DFT results

| Crystal | Case | Method | Remark | O-Sr distance at the transition state (a bond that the reaction breaks, longer of two) [Å] | Lower bound on the transition state's imaginary frequency [cm-1] |
|---|---|---|---|---|---|
| hydroxylated tetragonal SrTiO3(001), SrO-ended, with 3.3 OH that bridge two Sr and 3.3 lattice OH per nm² | etch step *Ti + *OH + HF(g) + NH3(g) → *Ti-F + H2O(g) + NH3(g) (HF turning OH into H2O, with NH3 as the proton's relay, with its F going to Ti), 1.21 nm² cell | r2SCAN+rVV10 | the saddle covers only a later part of the step; the surface is metastable, as it has a lower form | 5.01 | 94 |